Simulation summary

Crystal	Space group	Functional	Width of hyperbolic range [eV]	Mean interband ε2 from 800 to 2500 nm
Pt3In2Sb	#63	r²SCAN	0.00	35
La2Rh3PtIn2	#156	r²SCAN	0.00	40
SrPdIn	#57	r²SCAN	0.00	38
K3CeSn2Se6	#12	r2SCAN+rVV10	0.14	4.9